| formula | space group | system | functional | remark | result |
|---|---|---|---|---|---|
| ZrGeTe | P4/nmm, no. 129 | +1.2% uniaxial strain along [001] | r²SCAN+rVV10 | - | energy relative to the unstrained cell 0.450 meV/atom; uniaxial stress, positive in tension 0.486 GPa |
| Ge₃SiO₈ | C2/m, no. 12 | -2.4% uniaxial strain along [001], other dimensions held | rigid-ion Morse (force field) | - | energy relative to the unstrained cell 7.677 meV/atom; uniaxial stress, positive in tension -11.48 GPa |
| MnFe₃ | C2/m, no. 12 | +0.75% uniaxial strain along [100] | MACE-MPA-0 (machine-learned potential) | - | energy relative to the unstrained cell 0.468 meV/atom; uniaxial stress, positive in tension 1.787 GPa |
| Sn₄S₅Se₃ | - | nanosheet, -0.5% uniaxial strain in its plane, at right angles to a shortest lattice vector | DFT (LDA) | - | energy relative to the unstrained cell 0.274 meV/atom; uniaxial stress, positive in tension -0.349 N/m |
| WZ InP | - | +6.75% shear strain between [11-20] and [1-100] | GFN1-xTB (tight binding) | - | energy relative to the unstrained cell 9.918 meV/atom; shear stress 1.773 GPa |
| K₂BaSi₄ | Ima2, no. 46 | +0.75% biaxial strain in the (001) plane | CHGNet 0.3.0 (machine-learned potential) | doubtful: it relaxed to a cell whose proportions differ from the given one's by over 8% | energy relative to the unstrained cell 0.292 meV/atom; mean in-plane stress, positive in tension 0.192 GPa |
| Sr2RuSnO6 | C2/m | +2% biaxial strain in the (100) plane, other dimensions held | MACE-MPA-0 (machine-learned potential) | - | energy relative to the unstrained cell 10.41 meV/atom; mean in-plane stress, positive in tension 5.959 GPa |
| delafossite CuInO2 | R-3m | +2.25% biaxial strain in the (0001) plane | PET-OMAD-S (machine-learned potential) | - | energy relative to the unstrained cell 7.954 meV/atom; mean in-plane stress, positive in tension 4.000 GPa |
| TiMo₃N₂ | Imm2, no. 44 | +2% biaxial strain in the (001) plane, other dimensions held | PET-MAD-S 1.6 (machine-learned potential) | - | energy relative to the unstrained cell 18.75 meV/atom; mean in-plane stress, positive in tension 11.97 GPa |
| wurtzite CdO | - | +2% biaxial strain in the (11-20) plane | PET-OMat-S (machine-learned potential) | - | energy relative to the unstrained cell 4.260 meV/atom; mean in-plane stress, positive in tension 1.974 GPa |
| Ni2AsBr | P-4m2 | +1.2% uniaxial strain along [100] | MACE-MPA-0 (machine-learned potential) | - | energy relative to the unstrained cell 0.500 meV/atom; uniaxial stress, positive in tension 0.693 GPa |
| In₃GaSe₃S | P3m1, no. 156 | -1.5% biaxial strain in the (0001) plane | PET-OMat-S+D3(BJ) (machine-learned potential) | - | energy relative to the unstrained cell 3.407 meV/atom; mean in-plane stress, positive in tension -1.348 GPa |